Computed values

* La2W3O12 (space group C2/c): DFT-r2SCAN average electron effective mass 2.40 m_e
* C10H22N2O (space group C2/c): r2SCAN+rVV10 average electron effective mass 0.76 m_e
* pyrophanite (MnTiO3): r2SCAN+U average electron effective mass 4.50 m_e
* BaZn2(AsO4)2 (space group P2_1/c): DFT-r2SCAN average electron effective mass 0.45 m_e
* K2CaCd2S4 (space group C2/m): r2SCAN+rVV10 average electron effective mass 0.32 m_e
* C8H24N2O4S (space group P4_2/nmc): r2SCAN+rVV10 average electron effective mass 0.99 m_e
* K2InCl4F (space group P4/mmm): r2SCAN+rVV10 average electron effective mass 0.56 m_e
* MnSn2(BO3)2 (space group C2/m): r2SCAN+U+rVV10 average electron effective mass 0.48 m_e
* CmPoCl (space group Pnma): r2SCAN+rVV10 average electron effective mass 0.73 m_e
* K5LiAs2 (space group P6_3/mmc): r2SCAN+rVV10 average electron effective mass 0.19 m_e
* K2SrMgCl6 (space group P2_1/c): r2SCAN+rVV10 average electron effective mass 0.41 m_e
* Tl2GeBr2F2 (space group I4/mmm): DFT-r2SCAN average electron effective mass 0.48 m_e
* Co(H2SeO3)2Cl2·2H2O (space group P21/c): r2SCAN+U+rVV10 average electron effective mass 18.00 m_e
* K2Ag2SiS4 (space group Fddd): DFT-r2SCAN average electron effective mass 0.35 m_e
* β-Cu2As2O7: DFT-r2SCAN average electron effective mass 4.80 m_e
* LiAgBi2S4 (space group P2/m): DFT-r2SCAN average electron effective mass 0.27 m_e
* GeS (space group P3m1): r2SCAN+rVV10 average electron effective mass 0.42 m_e
* C6H6N2S (space group P2_1/c): r2SCAN+rVV10 average electron effective mass 20.00 m_e
* La4Co3CrO12 (space group P-1): r2SCAN+U average electron effective mass 1.10 m_e
* VO2F (space group Pbcm): r2SCAN+rVV10 average electron effective mass 7.00 m_e
* FrLiMoO4 (space group F-43m): r2SCAN+U average electron effective mass 2.60 m_e
* CuInHfS3 (space group P2_1/m): DFT-r2SCAN average electron effective mass 0.90 m_e
* Ga4SiO8 (space group C2/m): DFT-r2SCAN average electron effective mass 0.33 m_e
* SnSbF5 (space group Pbcm): r2SCAN+rVV10 average electron effective mass 1.40 m_e